Computed values

With transition-state theory with Eckart tunneling on PW6B95-D3(BJ)//ωB97X-D3(BJ), we obtain for the exchange reaction NbBr5(g) + Al(N(CH3)2)3(g) → Nb(N(CH3)2)Br4(g) + Al(N(CH3)2)2Br(g) (remark: not checked against measurements; in ωB97M-V at 300 °C it's limited by collisions, so only an upper bound; overstated, as the saddle lies below the reactants) a log10 of the high-pressure-limit rate constant (cm³ molecule⁻¹ s⁻¹) at 100 °C of -9.7, a log10 of the high-pressure-limit rate constant (cm³ molecule⁻¹ s⁻¹) at 200 °C of -9.6, a log10 of the high-pressure-limit rate constant (cm³ molecule⁻¹ s⁻¹) at 300 °C of -9.6 and a log10 of the high-pressure-limit rate constant (cm³ molecule⁻¹ s⁻¹) at 400 °C of -9.6.
With transition-state theory with Eckart tunneling on CCSD(T)//ωB97X-D3(BJ), we obtain for the exchange reaction GeH4(g) + Al(CH3)2Cl(g) → GeH3Cl(g) + AlH(CH3)2(g) (remark: not checked against measurements; its basis overbinds saddles with such heavy atoms, so the barrier is probably too low) a log10 of the high-pressure-limit rate constant (cm³ molecule⁻¹ s⁻¹) at 100 °C of -29.0, a log10 of the high-pressure-limit rate constant (cm³ molecule⁻¹ s⁻¹) at 200 °C of -25.6, a log10 of the high-pressure-limit rate constant (cm³ molecule⁻¹ s⁻¹) at 300 °C of -23.4 and a log10 of the high-pressure-limit rate constant (cm³ molecule⁻¹ s⁻¹) at 400 °C of -21.9.